Calculated properties

A loss peak (mostly the symmetric C-H stretch of CH3 bonded to Si) in the infrared difference spectrum (after less before, reacting groups only, field normal to the surface, 20 cm-1 line width) of the step O-SiMe3* + HfCl4 → O-HfCl3* + SiMe3Cl (earlier: SiMe3(NMe2) binds at O-H and loses NMe2 as HNMe2) on Q³ α-cristobalite SiO2(101) surface (4.9 SiOH nm⁻²) (1.6 nm² cell) was studied in r2SCAN+rVV10 (remark: such values missed their lab check in r2SCAN+rVV10; the product may have lower forms), where its harmonic wavenumber equals 3010 cm-1.